{"formula": "a-InGaZnO (In:Ga:Zn = 4:1:1)", "case": "O atom (bonded to 2 In and 2 Ga; 2.82 Å from the defect) at interstitial H (charge -1; as H on metal; nearest metals Zn at 1.8 Å, In at 1.8 Å, Zn at 3.2 Å, Ga at 3.4 Å and Ga at 3.7 Å)", "xc": "r2SCAN", "remark": "not checked against measurements; a learned potential made the glass; usually not the lowest form at this charge; includes a lasting rearrangement of the glass; without the cell's charged background, about 0.2 eV higher per unit of positive charge; with the core hole its sign may differ", "initial-state O 1s binding-energy shift (relative to its element's mean in the defect-free film) [eV]": -0.09, "initial-state O 1s binding-energy shift (relative to the same atom without the defect) [eV]": 0.07}
{"formula": "sapphire (Al2O3)", "case": "vanadium substituting for Al, charge -1, spin 3/2, about C3 symmetry, nucleus: Al with 6 O at 1.86 to 1.99 Å, 3.51 Å from the atom with the most spin, mean of 3 alike", "xc": "HSE06", "remark": "the isotropic part lacks core polarization", "isotropic ²⁷Al hyperfine coupling a [MHz]": 4.12, "axial ²⁷Al hyperfine coupling b (A∥ = a + 2b) [MHz]": 0.61}
{"formula": "LaCl3(10-10)", "case": "reaction La(Me2amd)* + Cl* + H(Me2amd)(g) → La(Me2amd)2* + HCl(g) (Me2amd = N,N'-dimethylacetamidinate) at a top La atom (originally bonded to 8 Cl), 1.96 nm² cell", "xc": "RPBE//r2SCAN+rVV10", "remark": "not checked against measurements", "reaction energy of the ligand's uptake [eV]": 1.24}
{"formula": "bare tungsten (110) substrate", "case": "band of the C-C stretch of CH3 bonded to C (mixed with the C-C stretch of C bonded to three C and Ru; the lower in wavenumber of 2 such; one mode per cell) at the reacting site after the step Ru(dmbd)(CO)3 → Ru(dmbd)(CO)2* + CO* (dmbd = 2,3-dimethylbutadiene), 1.1 nm² cell", "xc": "PBEsol", "remark": "not checked against measurements; the product may have lower forms", "infrared intensity (per cell, field normal to the surface) [km/mol]": 1.0}
{"formula": "adsorbate-free Ir(111) surface", "case": "ordered monolayer of the sulfonic acid C8H18O3S (R-SO3H → RSO3* + ½ H2, R = octyl)", "xc": "rev-vdW-DF2", "remark": "this kind of calculation missed its lab check", "packing density with the lowest energy per molecule (out of 3.93, 4.49 and 5.24) [molecules/nm²]": 3.93}
{"formula": "a-InGaZnO (In:Ga:Zn = 1:3:2)", "case": "O atom (bonded to 2 In and 1 Ga at 1.86 to 2.15 Å), defect-free, quenched sample 8", "xc": "r2SCAN", "remark": "such values missed their lab check; a learned potential made the glass", "quadrupole coupling C_Q of ¹⁷O [MHz]": 4.82, "field-gradient asymmetry η": 0.38}
{"formula": "interstitial O near the interface of amorphous HfO2 on amorphous In2O3", "case": "1.4 Å into the amorphous In2O3 from interface 1, bonded to 2 In + 1 O at charge +2, bonded to 4 In at charge -2, Fermi level at the VBM of amorphous In2O3, against O2 molecules", "xc": "r2SCAN", "remark": "one site in one model; not converged with the cell's size; not checked against measurements", "formation energy (charge -1) [eV]": 1.89, "formation energy (charge -2) [eV]": 2.41}
{"formula": "aqueous-phase Ge–O bond breaking by the OH⁻ anion in germanium silicate modeled by the GeF3-OSi(OH)3 cluster", "case": "3 further explicit waters, etchant at 1 mol/L, associative path", "xc": "PBE0-D3(BJ)/SMD//B3LYP-D4", "remark": "this method missed its lab check; no saddle was found, so a constrained structure stands in for it", "Gibbs energy of the first transition state relative to the separated reactants (Ge-O forms, 25 °C) [kJ/mol]": -19.6}
{"formula": "bond scission step AlH(CH3)2* → Al(CH3)2* + H* on the Al/Ir-terminated (110) facet of IrAl at an initial coverage of 7.8 Cl* per nm²", "case": "1.02 nm² cell", "xc": "RPBE//rev-vdW-DF2", "remark": "the saddle has no imaginary mode on a rigid slab; the layer rearranges into a higher form than its reference, and a lower one may exist; any barrier to entering the layer is left out; the saddle is mainly another motion than the bond's breaking", "energy of the transition state relative to the gas-phase reactant [eV]": -0.46}
{"formula": "Al2SbAs", "sg": "P-4m2", "case": "C substituting for Sb (C_Sb), an ordered alloy, with the pure elements as reservoirs", "xc": "HSE06", "remark": "not checked against measurements", "formation energy with Fermi level in mid gap [eV]": 1.50, "most stable charge with Fermi level in mid gap [e]": -1, "formation energy with Fermi level at valence band top (charge -1) [eV]": 2.17}
{"formula": "SiH2(NHtBu)2 adsorbed on bare rutile TiO2(110)", "case": "coverage 0.65 per nm², intact", "xc": "rev-vdW-DF2//r2SCAN+rVV10", "remark": "not checked against measurements; depends on the slab's thickness; at best metastable, as a reacted form is lower in r2SCAN+rVV10", "adsorption energy (negative if bound) [eV]": -1.64}
{"formula": "a-InGaZnO (In:Ga:Zn = 1:3:6)", "case": "O atom (bonded to 1 Ga and 2 Zn at 1.85 to 1.97 Å) (the higher in coupling of 2 such), defect-free, quenched sample 6", "xc": "r2SCAN", "remark": "such values missed their lab check; a learned potential made the glass", "quadrupole coupling C_Q of ¹⁷O [MHz]": 4.37, "field-gradient asymmetry η": 0.20}